Calculated properties

4H-SiC, Co on the C site, 4H polytype, Co displaced from the quasi-cubic C site into a vacancy-interstitial-like configuration, q = -1, defect density 1e20 cm^-3, without phonon-carrier scattering
functional: HSE06 (partly with r2SCAN force constants) + T-matrix and Boltzmann transport
remark: the same calculation in r2SCAN missed its lab check on dopants that give free carriers; from a small supercell, whose images affect the defect strongly
avg. phonon-defect scattering rate (ΔM only, f = 2 THz): 0.22 ns⁻¹
avg. phonon-defect scattering rate (ΔM only, f = 3 THz): 1.3 ns⁻¹
avg. phonon-defect scattering rate (ΔM only, f = 4 THz): 5.6 ns⁻¹
avg. phonon-defect scattering rate (ΔM only, f = 6 THz): 77 ns⁻¹
avg. phonon-defect scattering rate (ΔM only, f = 8 THz): 120 ns⁻¹
avg. phonon-defect scattering rate (ΔM only, f = 12 THz): 52 ns⁻¹